Calculated properties

Zr6AuSn (space group Pm-3)
functional: AM05
DOS near E_F (about ±0.2 eV): 0.603 states/eV per atom

Cu6Sn (space group R-3m)
functional: GFN1-xTB (tight binding)
atomic volume: 14 A^3/atom

CrN4TiZr2 (space group Imma, no. 74)
functional: SevenNet-l3i5 (machine-learned potential)
compression modulus: 220 GPa

MgTe3Zn2 (space group Imm2, no. 44)
functional: PET-MAD-S 1.6 (machine-learned potential)
modulus of rigidity (Hill average): 18.67 GPa
Hill-averaged Young's modulus: 48.84 GPa
isotropic Poisson ratio (VRH): 0.308
v_L (polycrystal): 3.694 km s⁻¹
transverse acoustic velocity v_T in polycrystalline form: 1.944 km s⁻¹
θ_D from the mean sound velocity: 208.0 K

Br4GeLa4Si (space group P2/m, no. 10), under +1.2% shear between [100] and [010]
functional: PET-MAD-S 1.6+D3(BJ) (machine-learned potential)
E_strained − E_unstrained: 0.350 meV per atom
σ_shear: 0.283 GPa

Ga2GeTe (space group Pmn2_1, no. 31)
functional: MACE-MPA-0 (machine-learned potential)
formation enthalpy: -0.1 eV/atom

MnPd2Ga (space group Fm-3m)
functional: PBEsol
net magnetization: 1.0 μB per atom

SbScSe3, two-dimensional (2D) nanosheet
functional: PBEsol
electron effective mass m*: 0.19 m0

O3SrZr (space group Cmcm, no. 63), under +5.4% shear between [100] and [001]
functional: r2SCAN0
calculated E_g^dir: 6.151 eV

CP2OSe2 (space group P212121)
functional: LDA
calculated bandgap: 0.8 eV

CuGaSi2O6 (space group R3), +2% biaxial strain in the (0001) plane, other dimensions held
functional: TASK
remark: doubtful
harmonic average of the effective mass of holes over crystal directions: 4.736 m0

Cd6S2SeTe3 (space group Cm, no. 8), (001) plane strained biaxially by -1%
functional: AM05
atomic volume: 30 A^3/atom

HfZrMoS6 (space group P-31c)
functional: vdW-DF-cx
remark: doubtful: the cells may be in different spin or electronic states, so their differences needn't come from the stated change
net magnetization: 0.2 μB per atom

CO2 (space group P4_2/mnm, no. 136), under an applied pressure of 8 GPa
functional: HSE06+D3
unit-cell parameter a: 3.823 angstrom
c-axis length: 4.351 angstrom
ρ: 2.299 g cm⁻³
⟨d_NN⟩: 1.158 angstrom
min. O–1NN distance: 1.158 angstrom
largest O–ligand distance in the first coordination shell: 1.158 angstrom
lab value: CO2 (solid, Pa-3) at ambient pressure: density 1522 kg/m³ (213 K)

MgSe4Sn2Sr (space group Imma, no. 74), ordering with Imma symmetry, 62% of pairs unlike
functional: mBEEF
remark: doubtful: it includes the strain energy of another functional's geometry
formation enthalpy: -1.0 eV/atom

C6NbSi5 (space group P-4m2, no. 115)
functional: LDA
DOS near E_F (about ±0.4 eV): 0.243 states/eV per atom